crystal & case & method & remark & result \\
\hline
wurtzite AlN with 4.17% Zn and 4.17% Si on the cation sublattice & zero stress, single Al44Zn2Si2N48 SQS, monodomain state & PBEsol & not checked against measurements & piezoelectric stress constant e33 1.53 C m⁻²; piezoelectric stress constant e31 -0.62 C m⁻²; piezoelectric stress constant e15 -0.34 C m⁻²; piezoelectric modulus e31,f of a laterally clamped film -1.08 C m⁻² \\
polar orthorhombic (Pca21) ZrO2 with C on 3.12% of the cation sites & stress-free, one quasi-random Zr31CO64 cell, single domain, axis 1 the long one and 3 along the polarization as counted from fluorite & PBEsol & not checked against measurements & piezoelectric stress constant e33 -1.18 C m⁻²; piezoelectric stress constant e31 -1.35 C m⁻²; piezoelectric stress constant e32 -1.53 C m⁻²; piezoelectric stress constant e15 -0.23 C m⁻²; piezoelectric stress constant e24 0.64 C m⁻² \\
wurtzite AlN with Ca on 4.17% of the cation sites and O on 4.17% of the anion sites & stress-free, one quasi-random Al46Ca2N46O2 cell, single domain & r²SCAN & not checked against measurements & piezoelectric stress constant e33 1.55 C m⁻²; piezoelectric stress constant e31 -0.60 C m⁻²; piezoelectric stress constant e15 -0.32 C m⁻²; piezoelectric modulus e31,f of a laterally clamped film -1.08 C m⁻² \\
zirconium-doped wurtzite GaN (12.5% of the cation sites) with 4.17% compensating cation vacancies & zero stress, single Ga40Zr6N48 SQS, monodomain state & HSE06 & not checked against measurements & piezoelectric stress constant e33 1.43 C m⁻²; piezoelectric stress constant e31 -0.36 C m⁻²; piezoelectric stress constant e15 -0.24 C m⁻²; piezoelectric modulus e31,f of a laterally clamped film -0.86 C m⁻² \\